Computed values

Task: estimate the DFT-LDA result for GeSn(11-20) surface (R-3m) (4.3 Å thick hydrogen-passivated film) (remark: doubtful: it includes the strain energy of another functional's geometry).
Answer: surface energy relative to the bulk and H2 molecules 0.273 J/m²

Task: estimate the GGA-PBE result for Fe3Ni2(110) surface (I4/mmm) (5.3 Å thick).
Answer: mean distance to the nearest neighbour 2.473 Å, distance between the film's outermost nuclei 3.522 Å and shortest distance between two atoms 2.467 Å